First-principles data

Hf12Be4PbSi8Te4 in C2/m; r2SCAN+rVV10; total magnetic moment per atom: 0.00 Bohr magnetons per atom
Ni(NO3)2·2H2O in P21/c; r2SCAN+U+rVV10 (remark: the magnetic order is undecided); total magnetic moment per atom: 0.13 Bohr magnetons per atom
CsLi11Ta2Sb2S16 in P-1; r2SCAN+rVV10; total magnetic moment per atom: 0.00 Bohr magnetons per atom
VCrP in Pnma; r2SCAN+rVV10; total magnetic moment per atom: 0.00 Bohr magnetons per atom
MnHfO3 in Ibca; r2SCAN+U; total magnetic moment per atom: 0.00 Bohr magnetons per atom
Mn3AlB4 in Pmmm; r²SCAN; total magnetic moment per atom: 0.00 Bohr magnetons per atom
Hg3Ti5Br10 in P21/m; rev-vdW-DF2; total magnetic moment per atom: 0.00 Bohr magnetons per atom
ThGaAl44Si14 in P4/m; r²SCAN; total magnetic moment per atom: 0.00 Bohr magnetons per atom
Ga15TcON15 in Cm; HSEsol; total magnetic moment per atom: 0.00 Bohr magnetons per atom
NiIrP6 in Pmmn; r²SCAN (remark: the magnetic order is undecided); total magnetic moment per atom: 0.00 Bohr magnetons per atom
LaAg13Al12O26 in R-3; r²SCAN; total magnetic moment per atom: 0.00 Bohr magnetons per atom
Ni11Ir24Sb in Pmmm; r²SCAN (remark: the magnetic order is undecided); total magnetic moment per atom: 0.04 Bohr magnetons per atom
PbSnNb2S4 in R-3m; r2SCAN+rVV10; total magnetic moment per atom: 0.00 Bohr magnetons per atom
Ca4SnS5 in C2/m; r²SCAN; total magnetic moment per atom: 0.00 Bohr magnetons per atom
NiHfO4 in P2/c; r²SCAN; total magnetic moment per atom: 0.00 Bohr magnetons per atom
Li3Mg12FeO16 in Im-3m; r2SCAN+U (remark: the magnetic order is undecided); total magnetic moment per atom: 0.09 Bohr magnetons per atom
Al2Se3 in Imm2; HSE; total magnetic moment per atom: 0.00 Bohr magnetons per atom
Pb3Zr2TiO9 in P3m1; r2SCAN+rVV10; total magnetic moment per atom: 0.00 Bohr magnetons per atom
Ni3CuZn4 in P4/mmm; r²SCAN; total magnetic moment per atom: 0.00 Bohr magnetons per atom
CaB3N in P4/mbm; r²SCAN; total magnetic moment per atom: 0.00 Bohr magnetons per atom
Na4MgGa2SnO8 in P2/m; r2SCAN+rVV10; total magnetic moment per atom: 0.00 Bohr magnetons per atom
Cu2Zn3Ga2 in Ibam; r²SCAN; total magnetic moment per atom: 0.00 Bohr magnetons per atom
Pt2B in P-3m1; r2SCAN+D4; total magnetic moment per atom: 0.00 Bohr magnetons per atom
Mg9In14GeS32 in Cmm2; r²SCAN; total magnetic moment per atom: 0.00 Bohr magnetons per atom
K2Sr7Te8 in P-3m1; vdW-DF-cx; total magnetic moment per atom: 0.00 Bohr magnetons per atom
Au3In in P63/mmc; r2SCAN+rVV10; total magnetic moment per atom: 0.00 Bohr magnetons per atom
Th2BCl2 in R-3m; r2SCAN+rVV10; total magnetic moment per atom: 0.00 Bohr magnetons per atom
CaIn2O4 in Fd-3m; GGA-PBEsol; total magnetic moment per atom: 0.00 Bohr magnetons per atom
KLaHf2Te2O12 in P-3; r²SCAN; total magnetic moment per atom: 0.00 Bohr magnetons per atom
Zr3TaN4 in P4/mmm; r²SCAN; total magnetic moment per atom: 0.00 Bohr magnetons per atom
ZnMo2O7 in Pa-3; r²SCAN; total magnetic moment per atom: 0.00 Bohr magnetons per atom
Ga2Si2O7 in C2/m; r²SCAN; total magnetic moment per atom: 0.00 Bohr magnetons per atom